Task: estimate the LAK on r2SCAN geometries result for nitrogen-doped Si3Ge (P-4m2) containing 3.8×10²⁰ cm⁻³ of substitutional N_Ge (3.12% of that sublattice) (ordered-alloy crystal, periodically repeated neutral dopant, fixed undoped r2SCAN cell, mirror-only (m) site, no spin–orbit coupling) (remark: not checked against measurements; another form is close in energy, and other methods may prefer it).
Answer: valence-band shift ΔEv relative to the undoped crystal, aligned at the host cores -0.014 eV, spectral weight retained by the valence band edge 94 %, N character at the top of the valence band 0.9 % and exchange splitting of the valence band maximum (minority minus majority spin) -0.007 eV

Task: estimate the TASK on r2SCAN geometries result for InGaZnO4 (R3m) with Y on 11.1% of the In sites (1.4×10²¹ cm⁻³) (crystal with Ga and Zn in separate layers, periodic array of neutral dopants, at the undoped r2SCAN lattice, no spin-orbit coupling) (remark: not checked against measurements).
Answer: valence-band shift ΔEv relative to the undoped crystal, aligned at the host cores -0.009 eV, spectral weight retained by the valence band edge 99 %, Y character at the top of the valence band 0.1 %, ΔE_CBM (doped minus undoped, host cores aligned) 0.140 eV, fraction of spectral weight preserved at the conduction band edge 96 % and Y character at the bottom of the conduction band 0.8 %

Task: estimate the TASK on r2SCAN geometries result for rutile GeO2 (P42/mnm) with Hf at 6.25% of the Ge positions and a dopant density of 2.2 × 10²¹ /cm³ (neutral dopants arranged periodically, fixed undoped r2SCAN cell, without spin-orbit interaction) (remark: not checked against measurements).
Answer: valence-band shift ΔEv relative to the undoped crystal, aligned at the host cores -0.028 eV, spectral weight retained by the valence band edge 99 %, Hf character at the top of the valence band 0.1 %, ΔE_CBM (doped minus undoped, host cores aligned) 0.292 eV, fraction of spectral weight preserved at the conduction band edge 91 % and Hf character at the bottom of the conduction band 0.8 %

Q: What does LAK on r2SCAN geometries give for R3m InGaZnO4 with 11.1% of the Zn atoms replaced by Y (1.4×10²¹ cm⁻³) (host crystal with unmixed Ga and Zn layers at its undoped r2SCAN lattice constants, regularly spaced neutral dopants, without spin-orbit effects) (remark: not checked against measurements)?
A: The valence-band shift ΔEv relative to the undoped crystal, aligned at the host cores is -0.181 eV, the spectral weight retained by the valence band edge is 80 %, the Y character at the top of the valence band is 0.6 %, the ΔE_CBM (doped minus undoped, host cores aligned) is 0.022 eV, the fraction of spectral weight preserved at the conduction band edge is 97 % and the Y character at the bottom of the conduction band is 1.3 %.